MgHfO3 in P4mm by GW (G0W0@PBE) => calculated band gap Eg 3.48 eV
NaNiSe2 in C2/c, +2% biaxial strain in the (001) plane by PBEsol => first-shell Ni bond distance (max.) 2.322 Å, strain perpendicular to the (001) plane -1.683 %
NiPS4, sheet by LDA => work function Φ 5.30 eV
HfMoCN in P3m1 by PBE => DOS within ~0.2 eV of EF 0.358 states/eV per atom, average band velocity magnitude at EF 3.927 10⁵ m/s
In2AlP3 in I-4m2, on the lattice of In2AlAs3 by PBE0@PBE => calculated min. direct gap 1.931 eV
NbPbS2 in No. 194 by PBEsol => volume 21.3 Å3/atom
NaNb4O5F in No. 123 by r2SCAN => volume 12.9 Å3/atom
ZnSiO3 in No. 12, uniaxial strain ε = -0.75% along [010] by HSE06@PBE => calculated band gap Eg 4.82 eV
zinc blende SiGe, (001)-plane biaxial strain: +0.75% by WC (remark: doubtful: the result may have an error that comes from the set-up or the analysis) => electron band mass 0.28 m0
Hf3ZrS4Se4 in No. 156 by PBE+D3(BJ) => volume 22.9 Å3/atom
Mg7ZnO8 in No. 65, -2.25% strain along [100], no Poisson relaxation by LDA => electron band mass 0.37 m0
InGaAlSb3 in No. 156 by MACE-MPA-0 (machine-learned potential) (remark: without LO-TO splitting) => maximum zone-center phonon frequency (no LO-TO splitting) 285 cm^-1
PtS2, 2D sheet, using the PtSe2 cell parameters by HSE06 => CBM depth below vacuum 4.72 eV
Zn2InAlO5 in No. 194, (0001)-plane biaxial strain: +2% by r2SCAN => a-axis length 3.314 Å, unit-cell parameter c 21.97 Å, density 5.602 g/cm^3, nearest-neighbor distance averaged over all atoms 1.947 Å, d_min(Al–first shell) 1.860 Å, first-shell Al bond distance (max.) 1.914 Å [observed: unstrained Zn2InAlO5 ((1,2)-type, P63/mmc): a = 3.295, c = 22.56 Å]
MgCuAl4O8 in F-43m by PBEsol => largest atomic spin magnetic moment 0.598 μB
CdZn2O3 in No. 156 by r2SCAN => formation energy -1.44 eV per atom
BiVTe4 in No. 31 by LDA => net spin moment 0.16 μB/atom
SnWO5 in No. 31 by PBE => formation energy -1.78 eV per atom
rock salt VN in No. 225 by CHGNet 0.3.0 (machine-learned potential) => E − E(WC-type) 43.62 meV atom⁻¹
24R-SiC by PBE+D3(BJ) => harmonic average of the effective mass of holes over crystal directions 0.641 m0 [observed: SiC (4H, P63mc): hole mass = 1 m_e (300 K)]
SnGeO2Se2 in Cmmm by LDA => DOS within ~0.2 eV of EF 0.424 states/eV per atom
SnGe3O8 in No. 47, (001)-plane biaxial strain: +1.5% by PBE => electron band mass 0.15 m0
GeAl2HfO6 in No. 123 by PBE => harmonic average of the effective mass of holes over crystal directions 2.215 m0, arithmetic mean of the Voigt and Reuss shear moduli 117.7 GPa, E_Hill 295.3 GPa, single-crystal elastic constant C11 366.8 GPa, single-crystal elastic constant C12 128.7 GPa
NbReS4 in No. 187 by rev-vdW-DF2 => volume 18.4 Å3/atom
TiSiO4 in No. 65, under biaxial strain of +1.6% in the (010) plane, other dimensions fixed by PBE => lowest Γ-point phonon frequency excluding acoustic modes (imaginary reported as negative) -135.3 cm^-1
HfNb2VC4 in No. 160, (0001)-plane biaxial strain: -1% by MACE-MPA-0 (machine-learned potential) => volume 10.9 Å3/atom
MgMnAs2 in No. 160 by PBE => density 3.921 g/cm^3, nearest-neighbor distance averaged over all atoms 2.415 Å, a-axis length 4.189 Å, unit-cell parameter c 19.15 Å, Mn-site bond length averaged over the 4 nearest neighbours 2.414 Å
Ga3AlN4 in P3m1 by r2SCAN => electron band mass 0.22 m0
RbYCr2O6 in No. 123 by LDA => DOS(EF) 0.415 states/eV per atom, spin polarization around the Fermi energy 96.08 %, largest atomic spin magnetic moment 1.865 μB
cubic ReO3 in No. 221, (110)-plane biaxial strain: +1.5% by PET-OMat-S (machine-learned potential) => lowest Γ-point phonon frequency excluding acoustic modes (imaginary reported as negative) 306.9 cm^-1
Pb2SnTiO6 in No. 225 by LDA => formation energy -2.15 eV per atom
Bi2S3 in No. 166 by HSEsol => calculated min. direct gap 0.994 eV [observed: Bi2S3 (Pnma): smallest direct gap = 1.7 eV (electrodeposited film)]